compound & case & method & remark & lower estimate of log10 of the uptake rate on nitrided Si relative to that on SiOCH at 250 °C & lower estimate of log10 of the uptake rate on nitrided Si relative to that on SiOCH at 350 °C & upper limit of log10 of the uptake rate ratio nitrided Si/SiOCH at T = 250 °C & upper limit of log10 of the uptake rate ratio nitrided Si/SiOCH at T = 350 °C \\
\hline
Si(100)-(2×1), with one NH2 and one H on each dimer, and every NH2 on the same side of the row versus methylated amorphous SiO2 (a model of SiOCH), with 2.8 Si-CH3 and 1.4 OH per nm² & initial uptake of tricarbonyl(2,3-dimethylbutadiene)ruthenium with no inhibitor, precursor at 10 Pa & transition-state theory on HSE06-D3(BJ)//r²SCAN+rVV10 (no better than guessing on published processes) & r2SCAN+rVV10 missed its lab check on sticking probabilities; first steps on ideal surfaces, not a film's selectivity; one patch of a glass that a learned potential made; the limits are for a further step that takes 1 s or no time; the slab may have a lower form; this approach missed its lab check on selectivity; uptake on SiOCH may be too low & -3.4 & -2.5 & -1.2 & 0.4 \\